Task: estimate the r2SCAN+rVV10 result for a substitutional Zn impurity at the Ca site (Zn$_\text{Ca}$) in Cu$_{2}$CaO$_{3}$ [Pmmn] (substituted fraction x = 1/8).
Answer: mean density of states in a window of roughly ±0.4 eV centred on E$_{F}$ 0.275 states/eV per atom